Computed values

Task: estimate the HLE17 result for tetragonal AlGaAs₂O₈ in I-4m2.
Answer: mean electron effective mass 0.30 electron masses

Task: estimate the DFT-PBEsol result for orthorhombic MgNiO₂ in Pmmm.
Answer: mean electron effective mass 1.04 electron masses

Q: What does TASK give for tetragonal GaAl₄As₅ in I-4m2 (remark: doubtful)?
A: The mean electron effective mass is 0.32 electron masses.

Q: What does DFT-PBEsol give for tetragonal SrMgTi₂N₄ in P4mm (remark: doubtful)?
A: The mean electron effective mass is 0.23 electron masses.

Q: What does DFT-r2SCAN give for orthorhombic KNa₂H₂F in Amm2?
A: The mean electron effective mass is 0.74 electron masses.

Task: estimate the HLE16 result for tetragonal InGa₄P₂As₃ in I-4m2.
Answer: mean electron effective mass 0.07 electron masses

Q: What does r²SCAN+SOC give for tetragonal Na₂AlGaSe₄ in I-42m (remark: doubtful)?
A: The mean electron effective mass is 0.44 electron masses.

Q: What does optB88-vdW give for kesterite-type Li₂CuPS₄?
A: The mean electron effective mass is 1.28 electron masses.

Task: estimate the DFT-PBEsol result for monoclinic Mg₂Zn₂SnSiO₈ in C2/m.
Answer: mean electron effective mass 0.28 electron masses

Q: What does r²SCAN+D3(BJ) give for LaYO2BrI in Imm2 (remark: doubtful)?
A: The mean electron effective mass is 0.97 electron masses.

Task: estimate the DFT-r2SCAN result for trigonal Na₃ClF₂ in P-3m1.
Answer: mean electron effective mass 0.54 electron masses

Q: What does DFT-r2SCAN give for monoclinic CaGa₂S₂Te₂ in C2?
A: The mean electron effective mass is 0.53 electron masses.

Task: estimate the DFT-r2SCAN result for tetragonal Ba₂LaO₃F in P4/nmm.
Answer: mean electron effective mass 0.76 electron masses

Task: estimate the MVS result for monoclinic SrZnGa₂O₅ in C2.
Answer: mean electron effective mass 0.29 electron masses

Task: estimate the DFT-PBEsol result for triclinic Al₂In₂P₂AsSb in P1.
Answer: mean electron effective mass 0.10 electron masses

Q: What does DFT-PBEsol give for triclinic Cs₂ZrBr₃Cl₃ in P1?
A: The mean electron effective mass is 1.88 electron masses.

Task: estimate the DFT-r2SCAN result for cubic AgIn₂AlF₆ in Fm-3m.
Answer: mean electron effective mass 0.53 electron masses

Q: What does DFT-r2SCAN give for tetragonal ReAlSn in P4/nmm (remark: doubtful: the gap is so narrow that the bands may be inverted)?
A: The mean electron effective mass is 0.49 electron masses.

Q: What does DFT-PBEsol give for tetragonal Al₂AsSb in P-4m2?
A: The mean electron effective mass is 0.13 electron masses.

Q: What does rVV10 give for BiSb3S4Se2 in Cm (remark: doubtful: the gap is so narrow that the bands may be inverted)?
A: The mean electron effective mass is 0.24 electron masses.

Q: What does DFT-r2SCAN give for rhombohedral In₃GaAl₃P₇ in R3m?
A: The mean electron effective mass is 0.18 electron masses.

Task: estimate the DFT-r2SCAN result for trigonal Sn₃PtS₃Se₅ in P3m1.
Answer: mean electron effective mass 0.50 electron masses

Task: estimate the DFT-PBEsol result for orthorhombic Al₄GeHfO₁₀ in Amm2.
Answer: mean electron effective mass 0.51 electron masses

Q: What does DFT-r2SCAN give for orthorhombic InGaAlN₃ in Cmc2₁?
A: The mean electron effective mass is 0.19 electron masses.